Simulation summary

Crystal  Space group  System  Method  Calculated bandgap energy [eV]
InAl2P3  Cc  -  SOGGA11-X  4.09
Sb4Se4TeS  P2/m  -1% biaxial strain in the (001) plane  HISS  0.56
SrBiSbSnO6  R3  -  HSE06  3.34
Ca2CuAuZn4Sn2  Amm2  -  HSE06  0.00
zinc silicon nitride  P3m1  +1.5% axial strain along [11-20] at fixed cross-section  LAK  1.35
LaScSi  P4/nmm  -  r2SCAN  0.00
BeOsPb  I4mm  -  PBEsol  0.00
YAu2Zn3  P6/mmm  lattice parameters set to YNi2Zn3 values  LDA  0.00